First-principles data

With ωB97M-V//r2SCAN+rVV10, we obtain for the reaction C6H6N* + H* → aniline at a full inhibitor layer of aniline (bound by aniline + OH* → C6H6N* + H2O; 3.3 per nm²) on hydroxylated hexagonal La2O3(0001) slab with a surface OH concentration of 10.0 nm⁻² (lateral cell area: 1.20 nm²) (remark: r2SCAN+rVV10 missed its lab check on layers' densities and losses; other bonds change too; the slab has a lower form; the surface has many forms, and lower ones may exist) a reaction energy (to the separated products) of 1.70 eV and a desorption energy of the gaseous product of 1.15 eV.
With RPBE//r2SCAN+rVV10, we obtain for the reaction MoF6 → MoF5* + F* on Ru(0001), with a full layer of H in fcc hollows (1.01 nm² cell) (remark: not checked against measurements) a reaction energy (from the separated reactants to the adsorbed products) of 2.03 eV.
With HSE06-D3(BJ)//r2SCAN+rVV10, we obtain for the reaction N-H* + Ru(tmm)(CO)3 → N-Ru(CO)3(tmm·H)* (Ru(tmm)(CO)3 = tricarbonyl(trimethylenemethane)ruthenium) at a full inhibitor layer of phenol (bound by phenol → C6H5O* + H*; 1.7 per nm²) on amorphous Si3N4 film surface with NH2 and NH site densities of 4.3 and 4.3 nm⁻², respectively (lateral cell area: 1.16 nm²) (remark: not checked against measurements; its edge-sharing tetrahedra may be unusually reactive; one patch of a glass that a learned potential made; the slab has a lower form) a reaction energy (from the separated reactants to the adsorbed products) of 0.15 eV.
Calculations on the reaction [C2H5O]* + Ru(tmm)(CO)3 → [C2H5O]Ru(tmm)(CO)2* + CO (Ru(tmm)(CO)3 = tricarbonyl(trimethylenemethane)ruthenium) at a full inhibitor layer of ethanol (bound by EtOH + OH* → C2H5O* + H2O; 3.4 per nm²) on amorphous MoO3 with 4.1 OH per nm² (a model of molybdenum's native oxide) (1.46 nm² cell) with HSE06-D3(BJ)//r2SCAN+rVV10 (remark: not checked against measurements; one patch of a glass that a learned potential made) yield a reaction energy (from the separated reactants to the separated products) of 1.33 eV.
Calculations on the reaction C5H9O* + H2 → C5H10O + H* at a full inhibitor layer of pivalic acid (bound by tBuCOOH → C5H9O* + O* + ½ H2; 2.6 per nm²) on bare Mo(110) slab (lateral cell area: 1.54 nm²) with rev-vdW-DF2//r2SCAN+rVV10 (remark: r2SCAN+rVV10 missed its lab check on layers' densities and losses) yield a reaction energy (from the separated reactants to the adsorbed products) of -0.46 eV, a reaction energy (from the separated reactants to the separated products) of 1.70 eV, a reaction energy (from the separated reactants to the separated products, with the surface annealed) of 1.55 eV and a desorption energy of the gaseous product of 2.16 eV.
Calculations on the reaction Ru(tmm)(CO)3 → Ru(tmm)(CO)2* + CO* (Ru(tmm)(CO)3 = tricarbonyl(trimethylenemethane)ruthenium) at a full inhibitor layer of isopropanol (bound by iPrOH → C3H7O* + ½ H2; 3.4 per nm²) on bare Cu(111) slab (lateral cell area: 1.48 nm²) with r2SCAN+rVV10 (remark: not checked against measurements; the inhibitors move aside, over an unknown barrier) yield a reaction energy (from the separated reactants to the adsorbed products) of 0.28 eV.
With optB88-vdW//r2SCAN+rVV10, we obtain for the reaction Ge-H* + GeCl4 → Ge-GeCl3* + HCl on Si0.5Ge0.5(100)-(2×1) with the dangling bond of each dimer atom saturated by one H (lateral cell area: 1.22 nm²) (remark: not checked against measurements; one random arrangement of the alloy) a reaction energy (from the separated reactants to the separated products) of -0.62 eV.
Calculations on the reaction Ru(tmm)(CO)3 → Ru(tmm)(CO)2* + CO (Ru(tmm)(CO)3 = tricarbonyl(trimethylenemethane)ruthenium) at a full inhibitor layer of butylphosphonic acid (bound by BuPO3H2 → PC4H10O3* + H*; 2.8 per nm²) on native cobalt oxide, modelled as wurtzite CoO(0001) with 5.7 bridging OH/nm² (lateral cell area: 1.40 nm²) with r2SCAN+rVV10 (remark: not checked against measurements; a product has no bond to the surface, and might desorb) yield a reaction energy (from the separated reactants to the adsorbed products) of 1.58 eV and a reaction energy (from the separated reactants to the separated products) of 1.79 eV.